Computed values

compound, case, method, remark, result
magnesium substituting for cobalt at the coincidence interface between Si-terminated CoSi2(111) and Ru(0001), "1 solute per 0.86 nm², 7:13 surface unit cell match, twist angle 5.2°, Ru strain 2% and 2%", r²SCAN, "not checked against measurements; an idealized interface, with no sites tried inside the Ru; the conductor would break within itself first", "free-surface segregation energy from its most stable form, off the lattice sites beside an empty Co site, in bulk CoSi2 (negative if bound) (solute on the CoSi2 fracture surface) -2.85 eV"
Ti_Co at the Si-terminated CoSi2(111)/Ta-terminated WC-type TaN(0001) coincidence interface, "Γ = 1/0.86 atoms/nm², 7:12 interface supercell, twisted by 10.9°, TaN lattice strained -2.2% and -2.2%", r²SCAN, "not checked against measurements; an idealized interface, with no sites tried inside the TaN; the conductor would break within itself first", "free-surface segregation energy from its most stable form, off the lattice sites beside an empty Co site, in bulk CoSi2 (negative if bound) (solute on the TaN fracture surface) 0.25 eV"